Simulation summary

bare Ru(0001), surface Ru atom (bonded to 9 Ru, and to N of the adsorbate; level with the adsorbate-free surface's top heavy atom; one of 3 alike) beside intact adsorbed benzotriazole, coverage 0.99 per nm²; r2SCAN+rVV10; shortest bond length Ru-Ru: 2.59 Å; longest bond length Ru-Ru: 2.75 Å; bond length Ru-N (to the adsorbate): 2.26 Å